## Ru(0001) (clean surface), C atom (bonded to H and 2 C, and to Ru of the surface; one of 2 alike) of intact adsorbed Mo(C6H6)2, surface concentration Γ = 0.99 nm⁻²
PBEsol ΔSCF on r2SCAN+rVV10 geometries results
remark: its lab check passed, but had no case like this; partly dissociated, with a bond stretched by over 18%; at best metastable, as a reacted form is lower
C 1s BE (vs. E_F, one-point calibration to experiment): 284.51 eV

## Mo(110) (clean surface), C atom (bonded to 2 H and C, and to 3 Mo of the surface) of intact adsorbed (2,4-dimethylpentadienyl)(ethylcyclopentadienyl)ruthenium, surface concentration Γ = 0.89 nm⁻²
RPBE ΔSCF on r2SCAN+rVV10 geometries results
remark: its lab check passed, but had no case like this; partly dissociated, with a bond stretched by over 18%
C 1s BE (vs. E_F, one-point calibration to experiment): 284.42 eV

## clean (110)-oriented RuAl surface, C atom (bonded to 2 H, C and Al) of intact adsorbed AlEt3, surface concentration Γ = 1.00 nm⁻²
RPBE ΔSCF on r2SCAN+rVV10 geometries results
remark: its lab check passed, but had no case like this
C 1s BE (vs. E_F, one-point calibration to experiment): 283.47 eV

## α-cristobalite SiO2(101) with 4.9 single silanols per nm², C atom (in C3H8Si; bonded to 3 H and Si; one of 2 alike) of the adsorbed product of the step O-SiMe3* + H → O-SiMe2(CH2)* + H2 (earlier: SiMe3(NMe2) binds at O-H and loses NMe2 as HNMe2), coverage 0.61 per nm²
HSE06 ΔSCF on r2SCAN+rVV10 geometries results
remark: its lab check passed, but had no case like this; the product may have lower forms
carbon 1s ionisation energy referred to the adsorbate-free surface's vacuum level after calibration against a single measured line: 289.77 eV

## bare TiN(100), C atom (in C8H10O2Ru; bonded to 3 H and C; 5.6 Å above the adsorbate-free surface's top heavy atom) of the adsorbed product of the step Ru(dmbd)(CO)3 → Ru(dmbd)(CO)2* + CO* (dmbd = 2,3-dimethylbutadiene), coverage 0.86 per nm²
RPBE ΔSCF on r2SCAN+rVV10 geometries results
remark: its lab check passed, but had no case like this; the product may have lower forms; the hole is probably overscreened in this small cell; a charge-transfer final state, so the main line may lie higher
C 1s BE (vs. E_F, one-point calibration to experiment): 285.57 eV

## a-HfO2 (6.7 OH/nm²), C atom (bonded to H and 2 C) of intact adsorbed acetylacetone (enol), surface concentration Γ = 0.84 nm⁻²
PBEsol ΔSCF on r2SCAN+rVV10 geometries results
remark: its lab check passed, but had no case like this; one small patch, and a learned potential made the glass
carbon 1s ionisation energy referred to the adsorbate-free surface's vacuum level after calibration against a single measured line: 289.66 eV

## H/Si(100)-(2×1) (1 ML, one H per dimer atom), C atom (in C3H7O; bonded to H, O and 2 C) of reacted acetone (turned into C3H7O (with H from the slab, on Si)), surface concentration Γ = 0.85 nm⁻²
PBEsol ΔSCF on r2SCAN+rVV10 geometries results
remark: other products may be lower
carbon 1s ionisation energy referred to the adsorbate-free surface's vacuum level after calibration against a single measured line: 290.93 eV

## hydroxylated (0001) surface of α-Al2O3 with a bridging OH density of 15.3 nm⁻², C atom (in C6H16HfN2; bonded to 2 H, N and C; C-N 1.45 Å, C-C 1.52 Å) of the adsorbed product of the step O-H* + O-Hf(NEtMe)3* → (O)2Hf(NEtMe)2* + HNEtMe (earlier: Hf(NEtMe)4 binds at O-H and loses NEtMe as HNEtMe), surface concentration Γ = 0.73 nm⁻²
r2SCAN ΔSCF on r2SCAN+rVV10 geometries results
remark: its lab check passed, but had no case like this; the product may have lower forms
carbon 1s ionisation energy referred to the adsorbate-free surface's vacuum level after calibration against a single measured line: 289.67 eV